[GW (G0W0@r2SCAN)] Ba₃Sc(BO₃)₃ (space group R3̄), start: r²SCAN: calculated E_g = 7.55 eV
[r2SCAN] CePd₂Sn₃ (space group Pbcm): formation energy = -0.69 eV/atom
[r2SCAN] YRh₂Si₂ (space group I4/mmm), (105) surface plane: surface energy γ = 1.80 J/m²
[r2SCANh] Mg₆TiO₈ (space group Fm3̄m): atomic volume = 9.9 Å³/atom
[r2SCAN] Mg₄NiRh₃ (space group R3̄m), (112̄0) surface plane, no spin: surface energy γ = 1.66 J/m²
[r2SCAN] PbHoCuSe₃ (space group Pnma) (remark: 4f moments left out): magnetic moment = 0.00 μ_B/atom
[r2SCAN+rVV10] K₂Pb₂Te₃ (space group Pnma), neutral Te-site vacancy, Te-rich: defect formation energy = 1.99 eV
[r2SCAN] TbCoSi (space group P4/nmm): atomic volume = 17.6 Å³/atom